Cr₃Pd₂ (space group I4/mmm, No. 139) was studied in DFT-r2SCAN, where its density of states within about 0.2 eV of the Fermi energy equals 0.922 states/eV per atom. BaAuGe (space group P63/mmc) was studied in r2SCAN+SOC, where its density of states within about 0.4 eV of the Fermi energy equals 0.705 states/eV per atom. A (001) thin film of Y₃AlSe₂ (thickness ≈ 13 Å, indices referred to the ordered cell, La substituted for the outermost Y) was studied in DFT-PBEsol, where its avg. NN distance r_NN equals 2.866 Å, its out-of-plane distance between the outermost atoms equals 10.73 Å and its distance from a substituted site to the nearest host atom in the film equals 2.894 Å. Neutral titanium on the rhodium site (TiRh) in YTi₂Rh₂ (space group I4/mmm, No. 139) (calculated in a cell of 25 atoms) was studied in DFT-PBEsol, where its density of states within about 0.4 eV of the Fermi energy equals 0.949 states/eV per atom. Within rev-vdW-DF2, a neutral vacancy on the palladium sublattice (VPd) in Ti₄PdS₈ (space group F4̄3m, No. 216) (52-atom supercell, referenced to the pure elements) (remark: doubtful: it includes the strain energy of another functional's geometry) is found to have a defect formation energy of -0.05 eV. A neutral vacancy on the sulfur sublattice (VS) (site 2 of 3) in Pb₂SSe (space group Pm, No. 6) (24-atom supercell, referenced to the pure elements) was studied in DFT-r2SCAN, where its defect formation energy equals 2.40 eV. Within DFT-r2SCAN, S substituting for Te (site 1 of 2) in SnTe2 (space group P63mc) (1 in 16) is found to have a density of states within about 0.4 eV of the Fermi energy of 0.415 states/eV per atom. a (101)-oriented MgZr₅Zn₄ surface (space group P4/mmm, No. 123) (6.5 Å slab) was studied in DFT-PBEsol, where its E_vac − E_F equals 3.98 eV.